According to MS0, a neutral Tl vacancy in CaTl2O4 (Cmcm) (42-atom cell) (remark: doubtful: the moment doesn't fit the electron count, so bands are partly filled on this k-mesh) has a net spin moment of the cell of 2.556 μB and a largest spin moment on one atom of 0.670 μB. At the r2SCAN+SOC level, a (100)-oriented YbCuAs₂ surface (No. 129) (7.8 Å thick film) (remark: doubtful) shows a work function of 4.38 eV. At the DFT (PBEsol) level, Y2Ta3NbGe4 (C222) (remark: doubtful: it relaxed to a cell whose proportions differ from the given one's by over 8%) shows a density of states within about 0.4 eV of the Fermi level of 0.321 states/eV per atom and an energy of mixing from YTa2Ge2 and YNb2Ge2 in the I4/mmm structure of -0.087 meV/atom. According to HSE06 hybrid DFT, antimony on the sulfur site in a sheet of SnSSe (1 in every 12 substituted) has a theoretical widest gap near the Fermi level of 0.870 eV, a theoretical gap between filled and empty levels of 0.870 eV, a net spin moment of the cell of 1 μB and a largest spin moment on one atom of 0.356 μB. At the r2SCAN meta-GGA level, Ba₂SrZn (No. 99) shows a density of states within about 0.2 eV of the Fermi level of 1.167 states/eV per atom and a mean Fermi velocity of 3.216 10⁵ m/s. At the HSE06 hybrid DFT level, a (010)-oriented ordered Ga₀.₅Al₀.₅P₀.₂₅Sb₀.₇₅ surface (No. 8) (4.2 Å thick film) shows a surface energy of 0.48 J/m2. At the HSE06 hybrid DFT level, InAlTe3 (P21/c) shows a theoretical band gap of 1.43 eV. According to HSE06 hybrid DFT, niobium on the zinc site in trirutile zinc tantalate (1 in every 4 substituted) (remark: doubtful: the cell isn't fully relaxed) has a theoretical widest gap near the Fermi level of 2.997 eV, a theoretical gap between filled and empty levels of 0.000 eV, a net spin moment of the cell of 2.75 μB and a largest spin moment on one atom of 1.220 μB. Measurements on undoped ZnTa2O6 (Pbcn) find a band gap of 4.36 eV.